First-principles data

## SnSr<sub>2</sub>O<sub>4</sub> [#64], Va<sub>O</sub>, Wyck. 8f, x/a = 0, y/b = 0.16, z/c = 0.05
DD-RSH-CAM results
remark: further charges may be stable
charge-state transition level (+2/0) referenced to the VBM: 4.13 eV
charge-state transition level (+2/0) under the CBM: 2.01 eV

## Ba<sub>6</sub>Te<sub>3</sub>SeS<sub>2</sub> [#12], N<sub>S</sub>
DFT-HSE06 results
acceptor ionization energy (0/-1): 1.41 eV
charge-state transition level (0/-1) under the CBM: 0.94 eV

## BeCdSn2As4 [I-4], Al on Be's site
DD-RSH-CAM results
remark: further charges may be stable
charge-state transition level (+1/0) referenced to the VBM: 0.86 eV
donor ionization energy (+1/0): 0.00 eV

## InMg<sub>2</sub>PN<sub>4</sub> [#31], Li<sub>Mg</sub>
DD-RSH-CAM results
remark: further charges may be stable
charge-state transition level (+1/0) referenced to the VBM: 0.06 eV
donor ionization energy (+1/0): 3.85 eV
acceptor ionization energy (0/-1): 1.38 eV
charge-state transition level (0/-1) under the CBM: 2.53 eV

## AlTlSiO<sub>4</sub> [#62], H<sub>i</sub>
DFT-HSE06 results
charge-state transition level (+1/-1) referenced to the VBM: 4.10 eV
charge-state transition level (+1/-1) under the CBM: 0.72 eV

## Ti<sub>3</sub>GeO<sub>8</sub> [#21], O<sub>i</sub>
r2SCAN with HSE06 band edges results
charge-state transition level (+3/+2) referenced to the VBM: 0.68 eV
charge-state transition level (+3/+2) under the CBM: 3.29 eV
charge-state transition level (+2/0) referenced to the VBM: 1.19 eV
charge-state transition level (+2/0) under the CBM: 2.78 eV
charge-state transition level (0/-2) referenced to the VBM: 2.70 eV
charge-state transition level (0/-2) under the CBM: 1.26 eV

## ScGa7N8 [Cm], interstitial H
DFT-HSE06 results
charge-state transition level (+1/-1) referenced to the VBM: 3.05 eV
charge-state transition level (+1/-1) under the CBM: 0.33 eV

## TiO2-II [Pbcn], interstitial O
r2SCAN with HSE06 band edges results
charge-state transition level (+2/0) referenced to the VBM: 1.21 eV
charge-state transition level (+2/0) under the CBM: 2.98 eV
charge-state transition level (0/-2) referenced to the VBM: 2.35 eV
charge-state transition level (0/-2) under the CBM: 1.85 eV